Computed values

formula  symmetry  theory  result
Zr2GaSi  P21/m, monoclinic  r²SCAN  Vzz(Ga) -3.22 ×10²¹ V/m²; (Vxx − Vyy)/Vzz at the Ga site 0.89; Ga quadrupolar coupling constant CQ (absolute value) 13.3 MHz; highest Ga NQR frequency 7.47 MHz; Vzz(Si) -1.49 ×10²¹ V/m²; (Vxx − Vyy)/Vzz at the Si site 0.15
La6In5Sb  Immm, orthorhombic  r²SCAN  width of the hyperbolic region 0.00 eV; average interband ε₂ between 800 and 2500 nm 33
LaCo3Cu2  P6/mmm  r²SCAN  plasma energy 2.71 eV; root mean square (RMS) electron velocity on the Fermi surface 3.45 ×10⁵ m/s; ρ0λ product 24.7 ×10⁻¹⁶ Ω m²; lowest plasma frequency ωp 2.47 eV; max. plasma freq. 3.13 eV; ρ0λ along the best axis 17.7 ×10⁻¹⁶ Ω m²
Sc2CoCu  P4/mmm, tetragonal  r²SCAN  Vzz(Sc) 0.80 ×10²¹ V/m²; (Vxx − Vyy)/Vzz at the Sc site 0.18; Sc quadrupolar coupling constant CQ (absolute value) 4.26 MHz; highest Sc NQR frequency 0.910 MHz; Vzz(Co) -2.54 ×10²¹ V/m²; (Vxx − Vyy)/Vzz at the Co site 0.00
Ca2Pd2P  Immm  r²SCAN  density of states at the Fermi level 0.20 per eV per atom
Ba2Mg3Ag  R-3m, rhombohedral  r²SCAN  Ba-5d N(EF) per eV per Ba atom 1.57; Ag-4d N(EF) per eV per Ag atom 0.034
Li2Cu2US4  C2/m  r²SCAN  mean atoms-in-molecules (AIM) charge on Li 0.91 e; mean atoms-in-molecules (AIM) charge on Cu 0.45 e; mean atoms-in-molecules (AIM) charge on U 2.00 e; mean atoms-in-molecules (AIM) charge on S -1.18 e
Ni9InSi2  P4/mmm, tetragonal  r²SCAN  R at λ = 450 nm 59 %; R at λ = 550 nm 67 %; R at λ = 633 nm 69 %; R at λ = 650 nm 69 %